crystal & system & theory & remark & result \\
\hline
α-cristobalite SiO2(101) with 4.9 single silanols per nm² & etch step (*O)3SiCl + HF(g) → (*O)2SiClF + *OH (HF breaking the Si-O back bond), 1.63 nm² cell & RPBE//r2SCAN+rVV10 & not checked against measurements & adsorption energy before reaction (negative if bound) -0.34 eV; reaction energy (from the separated reactants to the product) 1.27 eV; reaction energy (from the separated reactants to the product, at the best site found) -0.08 eV \\
otherwise H-saturated Si(110) & reaction AsCl3(g) → AsCl2* + Cl* (dissociative adsorption) at two bonded surface atoms (bare Si and bare Si), 1.25 nm² cell & HSE06-D3(BJ)//r2SCAN+rVV10 with a ωB97M-V cluster correction & not checked against measurements & adsorption energy before reaction (negative if bound) -0.50 eV; reaction energy (from the separated reactants to the product) -3.31 eV \\